K2BaPuBr8 in P2/m; r2SCAN+U; quadrupole coupling size (Ba) 76.0 MHz; highest NQR line (Ba) 41.6 MHz